Calculated properties

DFT (r2SCAN) predicts that Ti4Re2Co3Be (P4/mmm) has a net magnetic moment μ of 0.00 μB/atom.
DFT (r2SCAN) predicts that NaNd3Pt8 (R3m) (remark: 4f moments left out) has a net magnetic moment μ of 0.00 μB/atom.
r2SCAN+rVV10 predicts that Sc6CuSn2 (P-62m) has a net magnetic moment μ of 0.51 μB/atom.
DFT (r2SCAN) predicts that Sc2B2O (P63/mmc, No. 194) has a net magnetic moment μ of 0.00 μB/atom.
DFT (r2SCAN) gives Mn7C3 (Pnma, No. 62) a net magnetic moment μ of 0.00 μB/atom.
DFT (r2SCAN) predicts that Zn2GaTi2N5 (Cc) has a net magnetic moment μ of 0.00 μB/atom.
DFT (r2SCAN) gives CoTa2B3 (P6/mmm, No. 191) a net magnetic moment μ of 0.00 μB/atom.
DFT (r2SCAN) predicts that Fe6Si2N (I4/mmm) has a net magnetic moment μ of 0.00 μB/atom.
DFT (r2SCAN) gives Be3Ta2Ge (P63/mmc, No. 194) a net magnetic moment μ of 0.00 μB/atom.
DFT (r2SCAN) predicts that Li4Re2O9 (P-3c1) has a net magnetic moment μ of 0.00 μB/atom.
DFT (r2SCAN) gives Zr6Ni20P13 (P-6) a net magnetic moment μ of 0.00 μB/atom.
DFT (r2SCAN) predicts that ZnSbP (P41, No. 76) has a net magnetic moment μ of 0.00 μB/atom.
DFT (r2SCAN) predicts that WSrBa2O6 (C2/m, No. 12) has a net magnetic moment μ of 0.00 μB/atom.
DFT (r2SCAN) gives SnInPd4 (Pmc21, No. 26) a net magnetic moment μ of 0.00 μB/atom.
DFT (r2SCAN) predicts that GaNi4Pr (Cmmm, No. 65) (remark: 4f moments left out) has a net magnetic moment μ of 0.00 μB/atom.
DFT (r2SCAN) predicts that Al7Zn3Re20 (Cmmm, No. 65) has a net magnetic moment μ of 0.00 μB/atom.
DFT (r2SCAN) predicts that In6Ni6Sc (P6/mmm, No. 191) (remark: the magnetic order is undecided) has a net magnetic moment μ of 0.06 μB/atom.
DFT (r2SCAN) predicts that Ta7C3 (P63, No. 173) has a net magnetic moment μ of 0.00 μB/atom.
DFT (r2SCAN) predicts that Al2Ni2TaSc (Cmc21, No. 36) has a net magnetic moment μ of 0.00 μB/atom.
DFT (r2SCAN) gives Pr3Ir7Ga2 (R-3m) (remark: 4f moments left out) a net magnetic moment μ of 0.00 μB/atom.
DFT (r2SCAN) gives Al2Co7Fe11 (P4/mmm, No. 123) a net magnetic moment μ of 2.03 μB/atom.
DFT (r2SCAN) predicts that Ta4CuNa3O12 (P-4m2, No. 115) has a net magnetic moment μ of 0.00 μB/atom.
DFT (r2SCAN) predicts that Mn4Zn5O9 (Cmc21, No. 36) has a net magnetic moment μ of 0.00 μB/atom.
r2SCAN+rVV10 predicts that Sn3CuTi5 (P63/mcm, No. 193) has a net magnetic moment μ of 0.26 μB/atom.
DFT (r2SCAN) gives LaBN2 (P-1, No. 2) a net magnetic moment μ of 0.00 μB/atom.
r2SCAN+rVV10 gives TeO3 (P321) a net magnetic moment μ of 0.00 μB/atom.
DFT-PBEsol gives Nb2MgO4 (Pbcm, No. 57) a net magnetic moment μ of 0.00 μB/atom.
HSEsol predicts that Ga8Be3GeSi2B2As16 (P-4, No. 81) has a net magnetic moment μ of 0.00 μB/atom.
DFT (r2SCAN) predicts that α-Ga2O3 (R-3c, No. 167) has a net magnetic moment μ of 0.00 μB/atom.
rev-vdW-DF2 gives Mo3N2 (R-3c) a net magnetic moment μ of 0.00 μB/atom.
DFT (r2SCAN) gives Tl2Ge2O7 (P41212, No. 92) a net magnetic moment μ of 0.00 μB/atom.
r2SCAN+rVV10 gives WTe3O12 (P-1, No. 2) a net magnetic moment μ of 0.00 μB/atom.